Sc2In3AlN6 (Cm, no. 8) | PET-OMat-S (machine-learned potential) | volume 11.8 Å³ per atom
Sr2ScNbO6 (Pmm2, no. 25) | MACE-MPA-0+D3(BJ) (machine-learned potential) | volume 13.6 Å³ per atom